Computed values

Within DFT-r2SCAN, Na2SnF6 (space group P42/mnm) is found to have an rms vibrational amplitude of sodium along a single axis at T = 298 K of 0.127 Å, an rms vibrational amplitude of tin along a single axis at T = 298 K of 0.101 Å and an rms vibrational amplitude of fluorine along a single axis at T = 298 K of 0.144 Å.

Within r2SCAN+U, FeK$_2$F$_5$ (space group Pnma, No. 62) is found to have an rms vibrational amplitude of potassium along a single axis at T = 298 K of 0.136 Å, an rms vibrational amplitude of iron along a single axis at T = 298 K of 0.093 Å and an rms vibrational amplitude of fluorine along a single axis at T = 298 K of 0.147 Å.